{"compound": "KSi3As3", "space_group": "Pbam", "method": "HSE06", "calculated electronic band gap [eV]": 2.0}
{"compound": "Hg3SbI2Cl", "space_group": "No. 6", "method": "HSE06", "calculated electronic band gap [eV]": 1.1}